Computed values

[r2SCAN] Cu2ScSi2 (I4/mmm): atomic volume = 14 Å^3/atom
[r2SCAN] Cd5Mg3B4 (P-6m2): atomic volume = 15 Å^3/atom